Calculated properties

PET-OMat-S (machine-learned potential) predicts that Ti2Mo8AlNi (space group P-1) has a bulk modulus B$_{0}$ of 192 GPa.